Simulation summary

VTa<sub>2</sub>NbC<sub>4</sub> [No. 65] by DFT (PBEsol) => bulk modulus K 329 GPa
Sn<sub>3</sub>PtS<sub>6</sub>Se<sub>2</sub> [No. 156] by PET-OMat-S+D3(BJ) (machine-learned potential) => bulk modulus K 40 GPa
Ga<sub>2</sub>Al<sub>2</sub>As<sub>3</sub>Sb [No. 35] by DFT (PBEsol) => bulk modulus K 65 GPa
NbAg<sub>4</sub> [No. 87] by PET-OMat-S (machine-learned potential) => bulk modulus K 111 GPa